Computed values

crystal & case & functional & remark & ΔE_ads relative to the clean surface (positive = weaker adsorption) [eV] \\
\hline
CH₂OH_ad on the iridium (111) facet already bearing Cp ligands at a surface density of 1.9 nm⁻² & 1.61 nm² surface supercell & RPBE//rev-vdW-DF2 & the same calculation in rev-vdW-DF2 missed its lab check on clean surfaces; the layer has a lower arrangement that the search missed; the clean surface's cell may differ in width & 0.25 \\